* Ni2AgCuAl2 (Amm2), +1.2% biaxial strain in the (001) plane: AM05 DOS near E_F (about ±0.2 eV) 0.385 states/eV per atom, ΔE vs. the undeformed cell 4.415 meV atom⁻¹, average in-plane normal stress (+ tensile, − compressive) 3.242 GPa
* SnMgTiTe4 (R3m): rVV10 mass per unit volume 5.455 g/cc, average nearest-neighbor distance 2.877 Å, lattice parameter a 4.176 Å, lattice constant c 42.41 Å, ⟨d_NN⟩ (Mg site, 3-fold coordination) 2.747 Å
* IrPtAl2 (P4/mmm), in the unit cell of CoPtAl2: DFT (PBEsol) DOS near E_F (about ±0.2 eV) 0.491 states/eV per atom, Fermi velocity averaged over the Fermi surface 4.295 10⁵ m/s, Drude ħω_p (rms average over x, y and z) 5.942 eV, ab-plane unscreened plasma frequency 6.162 eV, unscreened plasma frequency along c 5.475 eV, ⟨ρλ⟩ (orientational average) 10.02 10⁻¹⁶ Ω m²
* LaPt3B (P6/mmm), biaxial ε_∥ = -1.6%, (0001) plane: DFT (PBEsol) cell volume per atom 16.6 Å³/atom